Calculated properties

A Ga atom (bonded to 4 O; 3.80 Å from the defect) at interstitial H (charge -1; as H on metal; nearest metals Zn at 1.6 Å, Zn at 1.7 Å, Ga at 2.8 Å, Zn at 3.3 Å and Ga at 3.3 Å) in amorphous In-Ga-Zn oxide (In:Ga:Zn = 2:1:2) was studied in r2SCAN meta-GGA (remark: such values missed their lab check; a learned potential made the glass; usually not the lowest form at this charge), where its quadrupole coupling C_Q of ⁷¹Ga equals -22.4 MHz and its field-gradient asymmetry η equals 0.10. A Ga atom (bonded to 5 O; to 4 O without the defect; 2.25 Å from the defect) at interstitial H (charge -1; as a hydroxyl; nearest metals Ga at 2.2 Å, Zn at 2.4 Å, Ga at 2.4 Å, In at 2.9 Å and Ga at 3.0 Å) in a-InGaZnO4 was studied in LAK on r²SCAN geometries (remark: such values missed their lab check; a learned potential made the glass; metals trap two of the electrons, and in HSE06 such forms are almost never as stable as charge +1; includes a lasting rearrangement of the glass), where its quadrupole coupling C_Q of ⁷¹Ga equals 17.2 MHz. Within r2SCAN meta-GGA, a Ga atom (bonded to 4 O; 3.64 Å from the defect) at interstitial H (charge -1; as a hydroxyl; nearest metals Ga at 2.6 Å, In at 2.6 Å, Ga at 2.6 Å, In at 2.7 Å and Ga at 3.1 Å) in amorphous In-Ga-Zn-O (In:Ga:Zn = 2:2:1) (remark: such values missed their lab check; a learned potential made the glass; it may ionize in a larger cell; metals trap two of the electrons, and in HSE06 such forms are almost never as stable as charge +1) is found to have a quadrupole coupling C_Q of ⁷¹Ga of 8.5 MHz and a field-gradient asymmetry η of 0.86. Within HSE06 on r²SCAN geometries, a Ga atom (bonded to 5 O; 3.83 Å from the defect) at an O vacancy (charge +2; the missing O was bonded to 3 In and 1 Ga; nearest metals In at 2.2 Å, Ga at 2.3 Å, In at 2.5 Å, In at 2.6 Å and Ga at 3.8 Å) in a-In-Ga-O (cation ratio In:Ga = 1:1) (remark: such values missed their lab check; a learned potential made the glass) is found to have a quadrupole coupling C_Q of ⁷¹Ga of 20.1 MHz. Within r2SCAN meta-GGA, a Ga atom (neighbours O at 1.90, 1.92, 1.95 and 1.98 Å; H at 1.57 Å; nearest metal Ga at 2.83 Å; 1.57 Å from the defect) at interstitial H (charge -1; as H on metal; nearest metals Ga at 1.6 Å, Ga at 2.3 Å, Ga at 2.6 Å, Ga at 2.7 Å and Ga at 3.1 Å) in a-Ga2O3 (remark: such values missed their lab check; a learned potential made the glass; usually not the lowest form at this charge; includes a lasting rearrangement of the glass) is found to have a quadrupole coupling C_Q of ⁷¹Ga of -25.7 MHz and a field-gradient asymmetry η of 0.72. Within HSE06 on r²SCAN geometries, a Ga atom (bonded to 4 O; 3.25 Å from the defect) at an O vacancy (charge +2; the missing O was bonded to 3 Ga and 1 Zn; nearest metals Ga at 2.1 Å, Ga at 2.3 Å, Ga at 2.8 Å, Zn at 2.9 Å and Ga at 3.1 Å) in a-Ga-Zn-O (cation ratio Ga:Zn = 5:1) (remark: such values missed their lab check; a learned potential made the glass; includes a lasting rearrangement of the glass; the sign means little, as η is near 1) is found to have a quadrupole coupling C_Q of ⁷¹Ga of -23.3 MHz. A Ga atom (bonded to 4 O; 3.12 Å from the defect) at an O vacancy (charge +2; the missing O was bonded to 1 Ga and 2 Zn; nearest metals Zn at 2.5 Å, Zn at 2.5 Å, Ga at 2.9 Å, Ga at 3.1 Å and Ga at 3.4 Å) in a-Ga-Zn-O (cation ratio Ga:Zn = 1:2) was studied in HSE06 on r²SCAN geometries (remark: such values missed their lab check; a learned potential made the glass; includes a lasting rearrangement of the glass), where its quadrupole coupling C_Q of ⁷¹Ga equals 25.3 MHz. A Ga atom (bonded to 4 O at 1.79 to 1.94 Å) in amorphous In-Ga-Zn-O (In:Ga:Zn = 4:2:3) (melt-quench model no. 6, without defects) was studied in HSE06 on r²SCAN geometries (remark: such values missed their lab check; a learned potential made the glass; the sign means little, as η is near 1), where its quadrupole coupling C_Q of ⁷¹Ga equals -27.2 MHz. A Ga atom (bonded to 4 O at 1.82 to 1.91 Å) in amorphous In-Ga-Zn-O (In:Ga:Zn = 1:1:2) (melt-quench model no. 5, without defects) was studied in HSE06 on r²SCAN geometries (remark: such values missed their lab check; a learned potential made the glass), where its quadrupole coupling C_Q of ⁷¹Ga equals 18.3 MHz. A Ga atom (bonded to 4 O; 3.84 Å from the defect) at an O vacancy (charge 0; the missing O was bonded to 1 Ga and 3 Zn; nearest metals Zn at 1.3 Å, Zn at 1.6 Å, Zn at 1.8 Å, Ga at 2.3 Å and Zn at 3.3 Å) in a-Ga-Zn-O (cation ratio Ga:Zn = 1:5) was studied in LAK on r²SCAN geometries (remark: such values missed their lab check; a learned potential made the glass; the sign means little, as η is near 1), where its quadrupole coupling C_Q of ⁷¹Ga equals -4.4 MHz. A Ga atom (bonded to 4 O at 1.80 to 1.88 Å) (the lower in coupling of 2 such) in a-In-Ga-O (cation ratio In:Ga = 1:5) (melt-quench model no. 1, without defects) was studied in LAK on r²SCAN geometries (remark: such values missed their lab check; a learned potential made the glass), where its quadrupole coupling C_Q of ⁷¹Ga equals -16.5 MHz. A Ga atom (bonded to 5 O; to 4 O without the defect; 3.05 Å from the defect) at interstitial H (charge -1; as a hydroxyl; nearest metals Ga at 2.4 Å, Ga at 2.4 Å, In at 2.6 Å, In at 2.6 Å and Ga at 3.0 Å) in amorphous In-Ga-Zn-O (In:Ga:Zn = 1:3:2) was studied in LAK on r²SCAN geometries (remark: such values missed their lab check; a learned potential made the glass; it may ionize in a larger cell; metals trap two of the electrons, and in HSE06 such forms are almost never as stable as charge +1), where its quadrupole coupling C_Q of ⁷¹Ga equals 21.8 MHz. Within r2SCAN meta-GGA, a Ga atom (bonded to 4 O; 3.46 Å from the defect) at an O vacancy (charge +2; the missing O was bonded to 1 In, 2 Ga and 1 Zn; nearest metals Ga at 1.9 Å, Ga at 2.2 Å, Zn at 2.3 Å, In at 2.7 Å and Ga at 3.0 Å) in amorphous In-Ga-Zn-O (In:Ga:Zn = 2:3:1) (remark: such values missed their lab check; a learned potential made the glass) is found to have a quadrupole coupling C_Q of ⁷¹Ga of -11.2 MHz and a field-gradient asymmetry η of 0.36.